crystal; system; theory; rise of the SiO (at 4.86 fs) [Å]; rise of the SiO (at 9.9 fs) [Å]; rise of the SiO (at 14.97 fs) [Å]; rise of the SiO (at 21.01 fs) [Å]; rise of the SiO (at 28.79 fs) [Å]; rise of the SiO (at 37.04 fs) [Å]
β-Si3N4(10-10), initially bare, with 2 N replaced by 3 O at 6.0 per nm²; recoil ejection of SiO from the surface, kick along the outward normal to the group SiO as a whole with ligands that it shared with its neighbours, which has 3 Si-O and 1 O-Si bonds to the surface and whose Si lies 2.42 Å below the highest atom, 1.32 nm² cell at 0 K, one trajectory after a recoil of 29.02 eV; r²SCAN molecular dynamics; 0.53; 1.05; 1.51; 2.01; 2.56; 3.03